First-principles data

DFT (r2SCAN) run on tetragonal PdNi2Ge2Si (space group P4mm, tetragonal) finished: atomic volume = 13.9 Å^3/atom
r2SCAN+D3(BJ) run on orthorhombic Sc4Te3SeCl4 (space group Fmm2, orthorhombic) finished: atomic volume = 27.6 Å^3/atom
DFT (PBEsol) run on monoclinic Pb3Si3C4Ge2 (space group Cm, monoclinic) finished: atomic volume = 17.4 Å^3/atom
MACE-MPA-0 (machine-learned potential) run on hexagonal Mo2Ru3Ni (space group P-6m2, hexagonal) finished: atomic volume = 14.1 Å^3/atom
DFT (r2SCAN) run on trigonal FeCo3Pd2 (space group P-3m1, trigonal) finished: atomic volume = 12.7 Å^3/atom
DFT (r2SCAN) run on orthorhombic Au3InSb2 (space group Cmcm, orthorhombic) finished: atomic volume = 23.3 Å^3/atom
BEEF-vdW run on Ti2NbNi3Cu3Al3 (space group Imm2) finished: atomic volume = 13.5 Å^3/atom
DFT (r2SCAN) run on triclinic NaInAs (space group P-1, triclinic) finished: atomic volume = 26.9 Å^3/atom